The (11-20) surface of Ca2NH (P-3m1) (7.0 Å film) was studied in PBE, where its surface energy equals 0.89 J/m2.
Within PET-OMAD-S (machine-learned potential), a (11$\bar{2}$0) slab of hexagonal BaSi$_2$ (P6/mmm) (4.1 Å slab) is found to have a surface energy of 0.62 J/m2.
Within RPBE, a (11$\bar{2}$0) slab of rhombohedral As$_2$BGa (R3m) (5.5 Å slab) (remark: doubtful: it includes the strain energy of another functional's geometry) is found to have a surface energy of 0.40 J/m2.
Within LDA, a (110) slab of NTi (7.5 Å slab) (remark: doubtful: it includes the strain energy of another functional's geometry) is found to have a surface energy of 3.21 J/m2.
Within SevenNet-l3i5 (machine-learned potential), the (100) surface of TaNiAl2 (I-4m2) (3.7 Å film) is found to have a surface energy of 1.81 J/m2.
A (100) slab of monoclinic Ag$_2$CuSn (P2$_1$/m) (4.9 Å slab) was studied in PBE (remark: doubtful: it includes the strain energy of another functional's geometry), where its surface energy equals 0.72 J/m2.
The (100) surface of TlGaSe2 (I4/mcm) (3.9 Å film) was studied in r²SCAN (remark: doubtful: it includes the strain energy of another functional's geometry), where its surface energy equals 0.22 J/m2.
Within PET-OMat-S (machine-learned potential), a (11$\bar{2}$0) slab of rhombohedral ordered Ga$_{0.6}$Al$_{0.4}$As$_{0.6}$Sb$_{0.4}$ (R3m) (4.1 Å slab) is found to have a surface energy of 0.42 J/m2.
Within PBE, a (100) slab of monoclinic Ga$_2$O$_3$ (11.9 Å slab) (remark: doubtful: it includes the strain energy of another functional's geometry) is found to have a surface energy of 0.49 J/m2.
Within RPBE, a (010) slab of monoclinic BaCClNS (P2$_1$/m) (6.9 Å slab) (remark: doubtful: it includes the strain energy of another functional's geometry) is found to have a surface energy of 0.20 J/m2.
A (110) slab of cubic AgLiMg$_2$ (Fm$\bar{3}$m) (11.8 Å slab) was studied in PBE, where its surface energy equals 0.81 J/m2.
Within PET-MAD-S 1.6 (machine-learned potential), a (11$\bar{2}$0) slab of trigonal CdHgSe$_3$Zn (P3m1) (8.4 Å slab) is found to have a surface energy of 0.28 J/m2.
The (010) surface of KSb (P21/c) (17.7 Å film) was studied in PBE, where its surface energy equals 0.33 J/m2.
The (100) surface of La3Ni2B2N3 (I4/mmm) (7.4 Å film) was studied in PET-OMat-S (machine-learned potential), where its surface energy equals 1.22 J/m2.
Within PBEsol+D3(BJ), a (100) slab of orthorhombic ordered Ge$_{0.5}$Si$_{0.5}$O$_2$ (Cmmm) (12.3 Å slab) (remark: doubtful: it includes the strain energy of another functional's geometry) is found to have a surface energy of 1.72 J/m2.
A (100) slab of umangite (Cu$_3$Se$_2$) (9.6 Å slab) was studied in r²SCAN (remark: doubtful: it includes the strain energy of another functional's geometry), where its surface energy equals 1.07 J/m2.